formula, space group, system, theory, remark, result
Ga1 Hg1 O4 Sc1, R3m, -, SevenNet-0 (machine-learned potential), -, volume 13 Å³ per atom
MgAg2Al, Fm-3m, "Au substituting for Ag, 1 in 16", GGA-PBEsol, doubtful: it includes the strain energy of another functional's geometry, ΔE_sub -0.7 eV